Simulation summary

r2SCAN meta-GGA gives S-phase MgCuAl2 a DOS within ~0.4 eV of E_F of 0.254 states/eV per atom.